DFT results

According to r²SCAN+rVV10 with HSE06 band edges, Ag(111) on Ti-ended CaTiO3(010) (orthorhombic perovskite structure) has a ΦBn of 0.41 eV.

According to r²SCAN with HSE06 band edges, Cr3Ge on 4H-SiC(0001) (remark: this method failed its lab check) has a ΦBn of 1.05 eV and a ΦBp of 2.08 eV.

According to r²SCAN with HSE06 band edges, α-FeSi2 on c-BN(001) (remark: this method failed its lab check) has a ΦBn of 3.62 eV and a ΦBp of 2.16 eV.

According to r²SCAN with HSE06 band edges, La2Ni3/GaN(000-1) (remark: this method failed its lab check) has a ΦBn of 0.78 eV and a ΦBp of 2.37 eV.

According to r²SCAN with HSE06 band edges, YNi3 on Ge(001) (remark: this method failed its lab check) has a ΦBn of 0.14 eV and a ΦBp of 0.51 eV.

According to r²SCAN+rVV10 with HSE06 band edges, Rh(001) on scheelite-structured CaWO4(001) has a ΦBn of 1.93 eV.

At the r²SCAN+rVV10 with HSE06 band edges level, the W5Si3(100) (I4/mcm)/RuSb2(101) (Pnnm) contact (remark: this method failed a lab check: a barrier's change between two metals on one substrate) shows a ΦBn of 0.40 eV and a ΦBp of 0.12 eV.

According to r²SCAN+rVV10 with HSE06 band edges, the NiSi(111) (Pnma)/Zr2N2S(0001) (P63/mmc) contact (remark: this method failed a lab check: a barrier's change between two metals on one substrate) has a ΦBn of -0.02 eV and a ΦBp of 1.45 eV.

At the r²SCAN+rVV10 with HSE06 band edges level, Fe(110) on litharge-structured SnO(001) shows a ΦBn of -0.22 eV.

According to r²SCAN+rVV10 with HSE06 band edges, Fm-3m ThN(100) on P4/nmm SnO(001) (remark: this method failed a lab check: a barrier's change between two metals on one substrate) has a ΦBn of -0.34 eV and a ΦBp of 0.58 eV.

According to r²SCAN with HSE06 band edges, NbCr2/Si(110) (remark: this method failed its lab check) has a ΦBn of 0.34 eV and a ΦBp of 0.78 eV.

At the r²SCAN+rVV10 with HSE06 band edges level, Sr(001) on rutile-structured MgF2(110) shows a ΦBn of 1.33 eV.

According to r²SCAN with HSE06 band edges, WB/Si(111) (remark: this method failed its lab check) has a ΦBn of 0.70 eV and a ΦBp of 0.42 eV.

At the r²SCAN+rVV10 with HSE06 band edges level, the TaS2(0001) (P63/mmc)/MgPSe3(0001) (R-3) contact (remark: this method failed a lab check: a barrier's change between two metals on one substrate) shows a ΦBn of 2.25 eV and a ΦBp of 0.75 eV.

At the r²SCAN with HSE06 band edges level, ZrPd3/Ge(100) (remark: this method failed its lab check) shows a ΦBn of 0.58 eV and a ΦBp of 0.07 eV.

According to r²SCAN+rVV10 with HSE06 band edges, Ru(0001) on TiO2(001) (anatase structure) has a ΦBn of 0.42 eV. Experiment gives Ru on TiO2 (rutile) a Schottky barrier for electrons of 0 eV (n-type, in hydrogen atmosphere).